We ran r²SCAN on Tb2MnSe4 (Pnma) and found that its incompressibility is 57 GPa.

We ran r²SCAN on IrCu (R-3m) and found that its G-modulus is 107 GPa and its elastic modulus is 281 GPa.

We ran r²SCAN on Li3TaO4 (lithium orthotantalate) (C2/m) and found that its incompressibility is 97 GPa.

We ran HSEsol on GaVO4 (gallium vanadate) (Cmcm) and found that its mean atomic volume is 11.2 Å^3/atom.

When hafnon (hafnium silicate) is calculated with an optimally tuned hybrid (PBE-based), the tuned short-range Fock exchange fraction α is 31.9 % and the Wannier spread Ω of the orbital used for tuning is 0.97 Å².

We ran HSEsol on MgF2 (P-31m) and found that its net magnetic moment μ is 0.00 μB per atom.

We ran HSEsol on Sr2ScGaO5 (Ima2) and found that its net magnetic moment μ is 0.00 μB per atom.

We ran r2SCAN+rVV10 on CsMgBi (Pnma) and found that its incompressibility is 26 GPa.